Crystal	Case	Functional	Remark	Reaction enthalpy at 298 K [eV]
reaction 1/2 [Cu(iPr-amd)]2(g) → Cu(s) + CH3CH(CH3)NC(CH3)NC(CH3)CH3(g) + 1/2 H2(g)	iPr-amd: N,N'-diisopropylacetamidinate	ωB97M(2) with measured sublimation enthalpies	the same calculation in ωB97M-V missed its lab check	0.86
reaction Ni(iPr-dad)2(g) + 2 SiH3CH3(g) → NiSi2(s) + 2 iPr-dad(g) + C2H2(g) + 5 H2(g)	iPr-dad: 1,4-diisopropyl-1,4-diazabutadiene	ωB97M(2) with measured sublimation enthalpies and rev-vdW-DF2's formation energy of the solid	the same calculation in ωB97M-V missed its lab check	2.82
reaction TiCpCl3(g) + 1/2 Si2Cl6(g) + 7/2 H2(g) → TiSi(s) + CpH(g) + 6 HCl(g)	-	CCSD(T) with measured sublimation enthalpies and rev-vdW-DF2's formation energy of the solid	-	5.05
reaction MoCp(CO)2(NO)(g) + 1/9 NH3(g) → Mo(s) + 5/6 CpH(g) + 17/6 CO(g) + 5/9 N2(g) + 1/6 H2O(g)	-	CCSD(T) with measured sublimation enthalpies	-	-0.29
the reaction Ni(Me-amd)2(g) + 2 HCHO(g) → Ni(s) + 2 C2H2(g) + 4 HCN(g) + 2 CO(g) + 7 H2(g)	Me-amd: N,N'-dimethylacetamidinate	ωB97M(2) with measured sublimation enthalpies	the same calculation in ωB97M-V missed its lab check	9.69
the reaction Ti(CH3)2Cp2(g) + Si2H6(g) → TiSi2(s) + 4 CH3CCH(g) + 3 H2(g)	-	CCSD(T) with measured sublimation enthalpies and rev-vdW-DF2's formation energy of the solid	-	4.89
reaction Ru(Me-amd)2(CO)2(g) + 10/3 O3(g) → Ru(s) + 6 CO2(g) + 4 HCN(g) + 7 H2(g)	Me-amd: N,N'-dimethylacetamidinate	ωB97M-V with measured sublimation enthalpies	this method missed its lab check	-21.95
reaction CoH(PF3)4(g) + 2 SiH2I2(g) → CoSi2(s) + 4 PF3(g) + 1/2 H2(g) + 4 HI(g)	-	ωB97M(2) with measured sublimation enthalpies and rev-vdW-DF2's formation energy of the solid	the same calculation in ωB97M-V missed its lab check	4.90
reaction Ru(Me-amd)2(CO)2(g) + Al(CH3CH(CH2)CH3)3(g) → RuAl(s) + 3 CH3C(CH2)CH3(g) + 4/3 CH3CCH(g) + 4 HCN(g) + 2 CO(g) + 35/6 H2(g)	Me-amd: N,N'-dimethylacetamidinate	CCSD(T) with measured sublimation enthalpies and rev-vdW-DF2's formation energy of the solid	-	9.08
reaction 1/2 [RhCl(PF3)2]2(g) + 1/3 AlH3(N(CH3)3)(g) → Rh(s) + 1/3 AlCl3(g) + 1/3 N(CH3)3(g) + 2 PF3(g) + 1/2 H2(g)	-	ωB97M-V with measured sublimation enthalpies	this method missed its lab check	-0.36
deposition of solid W from one W(C<sub>6</sub>H<sub>6</sub>)<sub>2</sub>(g) and 3 NH<sub>3</sub>(g), releasing 9/2 C<sub>2</sub>H<sub>4</sub>(g) and 3 HCN(g)	-	ωB97M(2) with measured sublimation enthalpies	the same calculation in ωB97M-V missed its lab check	4.72
reaction Ti(N(CH3)2)2Cl2(g) + 2 Al(CH3)3(g) + 3/2 H2(g) → TiAl(s) + Al(CH3)Cl2(g) + 2 CH3NCH2(g) + 5 CH4(g)	-	ωB97M(2) with measured sublimation enthalpies and rev-vdW-DF2's formation energy of the solid	the same calculation in ωB97M-V missed its lab check	-0.48
reaction MoOCl4(g) + 3 SiH3CH3(g) → MoSi2(s) + SiCl4(g) + CO(g) + 6 H2(g) + 2 CH3(g)	-	ωB97M(2) with measured sublimation enthalpies and rev-vdW-DF2's formation energy of the solid	the same calculation in ωB97M-V missed its lab check	0.95
the reaction Pt(MeCp)(CH3)3(g) + 4 chd(g) → Pt(s) + MeCpH(g) + 4 C6H6(g) + 2 H2(g) + 3 CH4(g)	MeCpH: 1-methylcyclopentadiene, chd: 1,3-cyclohexadiene	ωB97M(2) with measured sublimation enthalpies	the same calculation in ωB97M-V missed its lab check	-4.17
the reaction Co(EtCp)2(g) + AlH(CH3)2(g) → CoAl(s) + 2 cyclo[C(CHCH3)CHCHCHCH](g) + 1/2 H2(g) + 2 CH4(g)	-	ωB97M-V with measured sublimation enthalpies and rev-vdW-DF2's formation energy of the solid	this method missed its lab check	-1.10
reaction Ir(C2H4)2Cp(g) + 11/8 O2(g) → Ir(s) + 3/4 CpH(g) + 2 C2H4(g) + 5/4 CO2(g) + 1/4 H2O(g)	-	ωB97M(2) with measured sublimation enthalpies	the same calculation in ωB97M-V missed its lab check	-5.08